Task: estimate the HSE06 hybrid DFT result for SrPd2Bi2 (P-1).
Answer: DOS near EF (about ±0.4 eV) 0.384 states/eV per atom

Task: estimate the TASK result for hexagonal ordered LaNiAs0.5P0.5 (P-6m2, #187).
Answer: DOS near EF (about ±0.4 eV) 0.374 states/eV per atom

Q: What does HSEsol give for MgRu2Ge2 (I4/mmm)?
A: The DOS near EF (about ±0.4 eV) is 0.192 states/eV per atom.

Task: estimate the HSE06 hybrid DFT result for monoclinic ordered Ga0.625Al0.375As0.5Sb0.5 (Cm, #8).
Answer: computed widest gap in the density of states around EF 0.779 eV and computed HOMO-LUMO gap 0.779 eV

Task: estimate the r2SCAN meta-GGA result for the (100) facet of tetragonal B2 Fe2 Gd1 (I4/mmm, #139) (3.6 Å thick film).
Answer: E_surf 2.05 J/m^2

Q: What does HSE06 hybrid DFT give for the neutral point defect N_i in cubic Au1 Ge1 La1 Sr1 (F-43m, #216) (32-atom supercell, elemental reference states) (remark: doubtful: it includes the strain energy of another functional's geometry)?
A: The ΔEf is -0.23 eV.

Q: What does DFT (PBEsol) give for the (110) facet of tetragonal ordered Zr0.6Ti0.4N (I4/mmm, #139) (8.9 Å thick film)?
A: The vacuum work function is 2.32 eV.

Task: estimate the MACE-MPA-0 (machine-learned potential) result for a neutral Mo-on-Se antisite (site 3 of 5) in Mo4S2Se5Te (P3m1) (36-atom cell, from the pure elements) (remark: doubtful: it includes the strain energy of another functional's geometry).
Answer: ΔEf 3.89 eV